Simulation summary

With DFT-HSE06, we obtain for LaZr2NbO8 (I-4, #82) a computed minimum direct band gap of 5.299 eV.

With vdW-DF3-opt1, we obtain for Ti5MoN6 (P-3m1, #164) a V/N of 9 Å^3/atom.

With DFT-PBEsol, we obtain for CuAg2In (I4/mmm, #139) (remark: without LO-TO splitting) a highest optical phonon frequency at Γ of 172 cm⁻¹.

With DFT-HSE06, we obtain for ordered Mg0.5Zn0.5S0.5Se0.5 (Pmm2, #25) (+2% biaxial strain in the (001) plane) a computed VBM–CBM gap of 3.1 eV.